Calculated properties

- rutile TiO2 (P42/mnm), Fe on Ti's site, charge 0, spin 2, about D2h symmetry, nucleus: Ti with 6 O at 1.93 to 1.99 Å, 2.9 Å from the atom with the most spin, mean of 2 alike: DD-PBE0 on HSE06 geometries net spin on the atom (in its Voronoi cell) 0.014 electrons
- an isolated pair of neutral V and Se atoms, lowest electronic state found, relative to the separate atoms: scalar-relativistic PBE0 (remark: not checked against measurements) interaction energy (0.6 Å apart) 726.9 eV, interaction energy (0.7 Å apart) 441.8 eV, interaction energy (0.8 Å apart) 278.3 eV, interaction energy (0.9 Å apart) 175.8 eV, interaction energy (1 Å apart) 111.2 eV, interaction energy (1.1 Å apart) 70.21 eV
- zinc-blende GaAs (No. 216), carbon interstitial, charge 0, spin 1, about Cs symmetry, nucleus: C with 1 As at 1.84 Å and 2 Ga at 1.97 Å, part of the defect and with the most spin: r2SCAN on HSE06 geometries (remark: in a test radical the isotropic part was over 25% off the all-electron value) isotropic ¹³C hyperfine coupling a 81.8 MHz, axial ¹³C hyperfine coupling b (A∥ = a + 2b) 30.0 MHz
- amorphous ZrO2 on amorphous SiO2, model's 13 O atoms bonded to one Si and one Zr in the amorphous SiO2 in a stack: PBEsol on HSE06 geometries (remark: atoms' shifts narrowly missed their lab check; one small model of the interface; includes this model's interface dipole) mean initial-state O 1s binding-energy shift (relative to the mean line inside the amorphous ZrO2) -0.42 eV, lowest initial-state O 1s binding-energy shift (relative to the mean line inside the amorphous ZrO2) -0.67 eV, highest initial-state O 1s binding-energy shift (relative to the mean line inside the amorphous ZrO2) 0.04 eV
- a-SiO2 with a surface OH coverage of 4.1 per nm², pyridine adsorbed, lateral cell area 1.45 nm², under 10 Pa of gas: transition-state theory on HSE06-D3(BJ)//r2SCAN+rVV10 (remark: not checked against measurements; one patch of a glass that a learned potential made; the slab has a lower form) log10 of the equilibrium fractional coverage by the intact molecule, ignoring reactions (250 °C) -0.9
- gas-phase dissociation HfF4(SMe2)⁺ (in loosely held pieces) → HfF3(SMe2) + F⁺: ωB97M-V//ωB97X-D3(BJ) (remark: not checked against measurements) dissociation energy at 0 K 15.40 eV
- diamond-cubic Ge, hydrogen interstitial, at the measured lattice, charge -1, C3v symmetry, local vibrational mode: the highest of 2, mainly a stretch of Ge-H: r²SCAN (remark: the cell may be too small) share of the mode's kinetic energy (on the defect's H) 0.99, angle of the motion from a ⟨111⟩ direction (for the defect's H) 0 degrees
- wurtzite AlN with Mg on 12.5% of the cation sites and Ge on 12.5% of the cation sites, stress-free, one quasi-random Al36Mg6Ge6N48 cell: LDA (remark: not checked against measurements) lattice constant a 3.121 Å, lattice constant c 4.997 Å
- gas-phase oxidative addition Ir(C2H4)Cp + SiH2Cl2 → Ir(SiH2Cl)(C2H4)CpCl: ωB97X-D3(BJ) Hirshfeld charge on the Ir in the first reactant 0.16 e, Si-Cl distance (reacting bond in the second reactant) 2.04 Å, Si-Cl Mayer bond order (reacting bond in the second reactant) 1.18, Hirshfeld charge on the Si in the second reactant 0.35 e
- isolated neutral Mg–Zr atom pair, most stable electronic state found within the spin-unrestricted approach: scalar-relativistic MP2 (remark: less sure, as one determinant describes the pair poorly; unlike r2SCAN's) net number of unpaired spins (2.4 Å apart) 2
- porous organosilicate glass (SiCOH) with a CH3:Si ratio of 2:3 (Si27C18O45H54 model), reaction Si-O + H2O → Si-OH + H-O of one molecule with one Si-O bond, local geometry of one 1.63 Å bond selected for low product-state energy: target Si linked to 3 O and 1 C, outgoing O to 2 Si with a bridging angle of 160°: r2SCAN on r2SCAN+rVV10 geometries (remark: not checked against measurements; the glass is a bond-switching model) energy of the molecule beside the bond before it reacts (relative to the free gas and the empty glass) -0.16 eV
- amorphous In-Ga-Zn oxide (In:Ga:Zn = 1:2:1), Ga atom (bonded to 5 O; 3.79 Å from the defect) at an O vacancy (charge 0; the missing O was bonded to 3 Ga; nearest metals Ga at 1.6 Å, Ga at 1.6 Å, Ga at 2.4 Å, Ga at 3.2 Å and Zn at 3.4 Å): r²SCAN (remark: such values missed their lab check; a learned potential made the glass) quadrupole coupling C_Q of ⁷¹Ga 10.1 MHz, field-gradient asymmetry η 0.13
- zinc-blende GaP (No. 216), chlorine interstitial, optimal growth conditions for doping, Cl at -1.4 eV on a chemical-potential scale where the pure element is 0: r2SCAN with HSE06 band edges (remark: a lower state may be missing; not checked against measurements) formation energy with Fermi level at valence band top (charge +1) 2.70 eV, formation energy with Fermi level at valence band top (charge -1) 5.93 eV, formation energy with Fermi level in mid gap 3.83 eV
- Al/Rh-terminated RhAl(110) with adsorbed CH2CHCHC: optB88-vdW//rev-vdW-DF2 (remark: the same calculation in rev-vdW-DF2 missed its lab check) formation energy (against CH4(g) and H2(g)) 4.82 eV
- MoOI on Mo(111): detailed balance with unit sticking on optB88-vdW//rev-vdW-DF2 (remark: the same calculation in rev-vdW-DF2 missed its lab check on binding energies) log10 of the desorption rate constant in s⁻¹ (200 °C) -56.9, log10 of the desorption rate constant in s⁻¹ (300 °C) -43.8, log10 of the desorption rate constant in s⁻¹ (400 °C) -34.6
- 4H-SiC (P63mc), interstitial O, net spin 1 μB at charge -1 and 0 μB at charge -2, in a metastable form at charge -1: r²SCAN (remark: one charge is never the lowest (negative U); such values missed their lab check) effective phonon energy (charge -1, along the -1/-2 configuration coordinate) 45 meV, relaxation energy (charge -2, from the geometry of charge -1) 0.68 eV, Huang Rhys factor (charge -2, from the geometry of charge -1) 11, effective phonon energy (charge -2, along the -1/-2 configuration coordinate) 61 meV, emission width at 0 K (electron capture at charge -1) 0.56 eV
- silicon incorporated on the molybdenum sublattice at the [1-10]-axis (112) symmetric tilt grain boundary of C11b-phase MoSi2, solute concentration per unit boundary area: 2.44 nm⁻²: PBEsol + Landauer transport (remark: the same calculation in r2SCAN missed its lab check on pure metals' clean boundaries; may not be converged; sensitive to the cell, as the crystal has few channels) specific resistance added to the clean boundary's -2.6 fΩ m², specific resistance 11.1 fΩ m², mean electron reflection probability 61.6 %, Landauer conductance per area 0.05543 ×10¹⁵ S/m²
- the gas-phase reaction SiHMe(OEt)2 → SiMe(OEt) + EtOH: ωB97M-V//PBE0-D3(BJ) (remark: not checked against measurements) reaction enthalpy at 298 K 283.0 kJ/mol, Gibbs energy of reaction at 298 K and 1 bar 228 kJ/mol, Gibbs energy of reaction at 500 K and 1 bar 189 kJ/mol, Gibbs energy of reaction at 700 K and 1 bar 151 kJ/mol
- amorphous In-Ga-Zn-O (In:Ga:Zn = 2:1:3), In atom (neighbours O at 2.15, 2.15, 2.21 and 2.28 Å; H at 1.75 Å; nearest metal Zn at 2.87 Å; 1.75 Å from the defect) at interstitial H (charge -1; as H on metal; nearest metals In at 1.8 Å, In at 2.5 Å, In at 2.9 Å, In at 3.2 Å and Zn at 3.3 Å): r²SCAN (remark: such values missed their lab check, which had only other elements; a learned potential made the glass; usually not the lowest form at this charge) quadrupole coupling C_Q of ¹¹⁵In -384 MHz, field-gradient asymmetry η 0.24
- rutile TiO2 with 2 Te for Ti in 8 formula units, one quasi-random cell, stress-free, space group Cm, the ideal rutile cell's axes a ≤ b: r2SCAN+rVV10 (remark: not checked against measurements; the cell is polar, so this may be a frozen ferroelectric's response; undoped rutile TiO2 comes out much too soft; includes local shifts around the defects) ionic polarization from formal charges 23.1 μC/cm²
- W (No. 229), substitutional cobalt: r²SCAN relaxation volume (216-site supercell) -3.5 Å³, distance from the defect atom to the nearest W atom 2.74 Å, Bader charge of the Co defect atom -0.10 e, local magnetic moment of the Co defect atom along the cell's 1.88 μB
- polar orthorhombic (Pca21) ZrO2 with Y on 6.25% of the cation sites and compensating vacancies on 1.56% of the O sites, biaxially strained (-1%) (111) film, one Zr30Y2O63 special quasi-random supercell, monodomain state, direction 1 the long axis and direction 3 the polar axis, with P measured from fluorite: LDA (remark: not checked against measurements) elastic constant C11 398 GPa, elastic constant C22 388 GPa, elastic constant C33 374 GPa, elastic constant C23 137 GPa, elastic constant C13 143 GPa, elastic constant C12 177 GPa
- association complex formed by ScBr3 and Al(CH3)3 in the gas phase before they exchange ligands to yield Sc(CH3)Br2 and Al(CH3)2Br, multiplicity: singlet: ωB97M-V//ωB97X-D3(BJ) (remark: not checked against measurements) enthalpy at 298 K relative to the separated reactants -81.6 kJ/mol
- wurtzite AlN with Be on 16.7% of the cation sites and Ge on 16.7% of the cation sites, stress-free, one quasi-random Al32Be8Ge8N48 cell, single domain: HSE (remark: not checked against measurements) elastic constant C11 394 GPa, elastic constant C12 128 GPa, elastic constant C13 102 GPa, elastic constant C33 385 GPa, elastic constant C44 119 GPa